Simulation summary

[RPA, on RPBE's structures] hexagonal MgNi3Rh3P4 (magnesium nickel rhodium phosphide) in P-6m2, #187, (10-11)-oriented surface, sites: 1: carbon adsorption energy in the random phase approximation = 2.61 eV
[RPA, on RPBE's structures] tetragonal WSi (tungsten silicide) in P4/nmm, #129, (001)-oriented surface, sites: 1: carbon adsorption energy in the random phase approximation = 1.33 eV, oxygen adsorption energy in the random phase approximation = -0.35 eV, adsorption energy difference (C minus O) in the random phase approximation = 1.68 eV